DFT results

At the rSCAN level, ScVF₆ (Fm3̄m, cubic) (remark: doubtful: it includes the strain energy of another functional's geometry) shows a ΔE_mix vs. Pm3̄m VF₃ and Pm3̄m ScF₃ of 22.59 meV/atom.